Simulation summary

Compound & System & Method & Remark & Q$_{Bader}$ of Mo (ground state) [e] & QTAIM charge of Mo in the presence of the core hole, including the hole's charge [e] \\
\hline
clean Mo(110) surface & surface Mo atom (bonded to 10 Mo, and to Si of the adsorbate; level with the adsorbate-free surface's top heavy atom) beside the adsorbed product of the step SiMe3(NMe2) → SiMe3* + NMe2*, adsorption density 0.89 nm⁻² & r2SCAN on r2SCAN+rVV10 geometries & the product may have lower forms & 0.02 & -0.46 \\